We ran DFT (r2SCAN) on AgGaO(SeO4) [C2/c] and found that its avg. Bader charge (Ag) is 0.75 e, its avg. Bader charge (Ga) is 2.03 e, its avg. Bader charge (Se) is 2.95 e and its avg. Bader charge (O) is -1.15 e.
When CaSn2F11 [Ibam] is calculated with DFT (r2SCAN), the avg. Bader charge (Ca) is 1.77 e, the avg. Bader charge (Sn) is 2.87 e and the avg. Bader charge (F) is -0.68 e.
We ran r²SCAN+rVV10 on Rb₂In₂Sb₂O [C2/m] and found that its avg. Bader charge (Rb) is 0.78 e, its avg. Bader charge (In) is 0.77 e, its avg. Bader charge (Sb) is -0.87 e and its avg. Bader charge (O) is -1.34 e.
When ScHfFeCo [P4mm] is calculated with DFT (r2SCAN), the avg. Bader charge (Sc) is 1.44 e, the avg. Bader charge (Hf) is 1.30 e, the avg. Bader charge (Fe) is -1.37 e and the avg. Bader charge (Co) is -1.37 e.